| formula | space group | theory | formation energy per lithium atom in the random phase approximation [eV] |
|---|---|---|---|
| GaLi2 | Cmcm | derived from the RPA on formation and cohesion (on PBEsol's orbitals) | -0.46 |
| InLi5 | C2/m | derived from the RPA on formation and cohesion (on PBEsol's orbitals) | -0.22 |
| Cu2LiSi | Fm-3m | derived from the RPA on formation and cohesion (on PBEsol's orbitals) | -0.80 |
| Cu3LiSi | Cmcm | derived from the RPA on formation and cohesion (on PBEsol's orbitals) | -0.73 |
| Ga3Li8 | R-3m | derived from the RPA on formation and cohesion (on PBEsol's orbitals) | -0.32 |
| LiNi2Sn | Fm-3m | derived from the RPA on formation and cohesion (on PBEsol's orbitals) | -1.20 |